{"compound": "orthorhombic NaMgHBr2", "space_group": "Pmmm, no. 47", "method": "PBE+U", "hole effective mass mh* harmonically averaged over directions [m₀]": 1.201}
{"compound": "high quartz (silicon(IV) oxide)", "system": "-0.8% (0001) biaxial strain", "method": "PBE+D3", "remark": "doubtful", "hole effective mass mh* harmonically averaged over directions [m₀]": 2.762}
{"compound": "SnGeSeTe", "space_group": "R3m", "system": "-1% biaxial strain in the (11-20) plane", "method": "LDA", "remark": "doubtful: the gap is so narrow that the bands may be inverted", "hole effective mass mh* harmonically averaged over directions [m₀]": 0.166}
{"compound": "rhombohedral potassium metaniobate", "space_group": "R3m, no. 160", "system": "+1% (0001) biaxial strain", "method": "PBEsol", "remark": "doubtful", "hole effective mass mh* harmonically averaged over directions [m₀]": 1.570}
{"compound": "monoclinic ordered Hf0.5Zr0.5S1.75Se0.25", "space_group": "Cm, no. 8", "method": "PBEsol", "remark": "doubtful: the gap is so narrow that the bands may be inverted", "hole effective mass mh* harmonically averaged over directions [m₀]": 0.342}
{"compound": "beta-disodium disulfide", "system": "ε_biax = +3% in the (11-20) plane, all other strains zero", "method": "PBE+D3", "remark": "doubtful", "hole effective mass mh* harmonically averaged over directions [m₀]": 0.975}
{"compound": "trigonal ordered Ge0.125Si0.875C", "space_group": "P3m1, no. 156", "system": "[0001] axis strained uniaxially by -1.5%", "method": "r²SCAN", "hole effective mass mh* harmonically averaged over directions [m₀]": 0.631}
{"compound": "rhombohedral GaZnInO4", "space_group": "R3m, no. 160", "method": "r²SCAN", "remark": "doubtful", "hole effective mass mh* harmonically averaged over directions [m₀]": 1.186}